DFT results

Within r²SCAN+rVV10, H2 adsorbed on a full inhibitor layer of ethanol (bound by EtOH → C2H5O* + ½ H2; 5.4 per nm²) on bare Co(0001) (1.47 nm² cell) (remark: a bond of the adsorbed molecule is much longer than in the gas) is found to have a minimum H(molecule)–Co(surface) distance of 1.59 angstrom, an adsorption-induced strain of the molecule's most stretched H–H bond of 21 % and a net molecular charge in the adsorbed state (Bader partitioning) of -0.12 e.

Within r²SCAN+rVV10, dicarbonyl(cyclopentadienyl)(ethyl)ruthenium adsorbed on wurtzite CoO(0001) with 5.7 bridging OH per nm² (a model of cobalt's native oxide) (1.40 nm² cell) is found to have a minimum H(molecule)–Co(surface) distance of 2.33 angstrom and a net molecular charge in the adsorbed state (Bader partitioning) of -0.04 e.